Computed values

When the reaction Si-O + HCl → Si-Cl + H-O of one molecule with one Si-O bond in borosilicate glass with an atomic ratio B:Si = 4:15 (modeled as Si30B8O72) (at one 1.62 Å bond picked as typical, with the attacked Si bonded to 4 O, and the leaving O to 2 Si at an angle of 151° to the bond, at the transition state) is calculated with r²SCAN+rVV10 (remark: the glass is a bond-switching model), the d(Si–O) between the attacked and leaving atoms is 1.84 Å, the d(Si–Cl) between the attacked atom and the Cl from the molecule is 2.35 Å, the distance of the transferred hydrogen atom from the molecule's chlorine atom is 1.77 Å and the internuclear distance r from the migrating H to the leaving-group O is 1.05 Å.